First-principles data

Q: What does ωB97M-V/C-PCM//B3LYP-D4 give for the oxidation of the Si-Si bond in the silicon cluster model SiH₂F-SiH₃ by H₂SO₅ in aqueous solution (3 more explicit waters, c(etchant) = 1 mol/L, etchant preassembled, oxidation in multiple steps) (remark: this method missed its lab check; the change with temperature is unreliable)?
A: The log10 of the per-bond transition state theory rate in s⁻¹ at 80 °C with 1 M preformed etchant complex is -3.9 and the log10 of the per-bond transition state theory rate in s⁻¹ at 130 °C with 1 M preformed etchant complex is -2.8.

Q: What does rev-vdW-DF2//r2SCAN+rVV10 give for the reaction Fe* + 3 F* + 2 Al(CH3)3(g) → Fe vacancy + FeF(CH3)2(g) + 2 AlF(CH3)2(g) at a top Fe atom (originally bonded to 5 F) on FeF₃(011̄2) slab at its fivefold-coordinated site (surface area of 1.33 nm² per cell) (remark: r2SCAN+rVV10 missed its lab check on which materials etch)?
A: The overall energy of reaction per atom etched is 1.85 eV.

Task: estimate the TASK result for interstitial O near the interface of amorphous Al2O3 on amorphous SiO2 (5.5 Å into the amorphous Al2O3 from interface 2, bonded to 1 O at charge +2, bonded to 2 Al at charge -2) (remark: one site in one model; shallow levels aren't counted; includes a wider rearrangement of the stack; the defect moves or rebonds away from this site; its depth differs with its charge).
Answer: stable charge state at the VBM of amorphous Al₂O₃ 1 e and defect charge state with the Fermi level at the conduction band edge of amorphous Al₂O₃ -2 e

Task: estimate the HSE06 on r2SCAN geometries result for an O atom (neighbours Ga at 1.88 Å (which has 4 O), Ga at 1.89 Å (4 O), Zn at 1.99 Å (4 O); 2.38 Å from the defect) at an O vacancy holding one H (charge +1; as H on metal; the missing O was bonded to 2 Ga and 2 Zn; nearest metals Ga at 1.8 Å, Ga at 2.1 Å, Zn at 2.4 Å, Zn at 2.4 Å and Zn at 3.5 Å) in amorphous Ga-Zn oxide (Ga:Zn = 1:1) (remark: such values missed their lab check; a learned potential made the glass).
Answer: ¹⁷O NMR quadrupolar coupling parameter C_Q 6.35 MHz and asymmetry parameter of the nuclear quadrupole interaction 0.22

Q: What does HISS give for a B substitutional next to the Fe interstitial in Si (overall spin moment 4 μB when the defect charge is +1, 3 μB when it is 0) (remark: such barriers missed their lab check, and real ones can be far lower)?
A: The nonradiative hole capture barrier in the Marcus approximation, charge state 0 before capture is 0.03 eV.

Q: What does HSE06 give for the Rh interstitial in 4H-CSi (4H polytype, charge +2, spin 1/2, about Cs symmetry, nucleus: C with 4 Si at 1.86 to 2.01 Å and 1 Rh at 2.22 Å, 2.22 Å from the atom with the most spin)?
A: The ¹³C hyperfine tensor eigenvalue with the smallest absolute value is 39.7 MHz, the ¹³C hyperfine principal value A2 (intermediate in magnitude) is 40.0 MHz, the ¹³C hyperfine tensor eigenvalue with the largest absolute value is 60.1 MHz and the core-polarization contribution to the ¹³C isotropic hyperfine coupling constant is -5.75 MHz.

Task: estimate the PBEsol result for pseudomorphic Pt on bare cubic TaN(100) (remark: the same calculation in r2SCAN+rVV10 missed its lab check on wetting; depends on the slab's thickness, as the crystal is unstable; a layer relaxed to another structure in this method; includes a change of the substrate itself; a soft, vacancy-free slab, unlike the real crystal).
Answer: ΔE per atom for adding monolayer 2 from unstrained bulk metal 0.50 eV

Q: What does r2SCAN molecular dynamics give for one impact of a neutral 25 eV Ar atom on initially bare monoclinic HfO2(-111), after adding 5.3 HF per nm² (normal incidence, impact parameters 1.68 Å to H (0.8 Å deep) and 1.51 Å to O (1.7 Å deep), slab at 0 K, depth measured from the topmost host atom, positive inward) (remark: the total energy wasn't well conserved; one trajectory, not a mean)?
A: The E_kin of the slab at 134.7 fs is 4.87 eV and the E_kin of the slab at 296.7 fs is 4.96 eV.

Task: estimate the DD-r2SCAN result for F on O's site next to interstitial H in wurtzite ZnO [P63mc] (net spin 1 μB at charge +1 and 0 μB at charge 0) (remark: one charge is never the lowest (negative U); the pair isn't bound at some charges; one vibration describes it poorly; from an extrapolated curve; such barriers missed their lab check, and real ones can be far lower).
Answer: ΔEb for hole capture, q = 0 (classical, from potential energy curves along the configuration coordinate) 0.02 eV

Task: estimate the r2SCAN result for an O atom (bonded to 1 In and 2 Ga at 1.84 to 2.14 Å) in a-InGaO (In:Ga = 1:2) (non-defective cell, melt-quench realization 3) (remark: such values missed their lab check; a learned potential made the glass).
Answer: ¹⁷O NMR quadrupolar coupling parameter C_Q 5.65 MHz and asymmetry parameter of the nuclear quadrupole interaction 0.27

Q: What does HSE06 give for Li on Al's site in In3AlAs4 [P-43m] (an ordered alloy) (remark: not converged with the cell's size)?
A: The zero-phonon line energy E_ZPL for capture of an electron by the defect with charge -1 is 0.86 eV, the reorganization energy for electron capture by the q = -1 defect is 0.33 eV, the average phonon energy ⟨ħω⟩ for electron trapping at a defect of charge -1 is 25 meV, the S (Huang–Rhys, lower bound) for e⁻ capture at q = -1 is 13.5, the classical barrier for nonradiative electron capture in the -1 charge state is 0.21 eV and the PL band maximum ħω_max for radiative capture of a CBM electron in charge state -1 is 0.53 eV.

Q: What does r2SCAN+rVV10 give for Ba-substituted polar orthorhombic Hf₀.₅Zr₀.₅O₂ with Ba on 3.12% of cation sites and 1.56% of the O sites vacant to compensate it ((111) epitaxial film, biaxial strain of +1%, alloy modelled by one Zr₁₆Hf₁₅BaO₆₃ SQS, spatially uniform switching where the spacer layers turn polar and the polar layers turn into spacers) (remark: not checked against measurements; the band's highest image may be no saddle; another path to the same state is lower)?
A: The switching barrier Eb is 80.0 meV per formula unit.